PBE0-D3(BJ)//ωB97X-D3(BJ) run on vapor-phase elimination of atomic H from Co(O)H to give CoO (remark: not checked against measurements) finished: BDE at 0 K = 2.46 eV
r²SCAN-D4//ωB97X-D3(BJ) run on the gas-phase dissociation GaCl3(thf) → GaCl2(thf) + Cl, thf: tetrahydrofuran (remark: not checked against measurements) finished: BDE at 0 K = 4.44 eV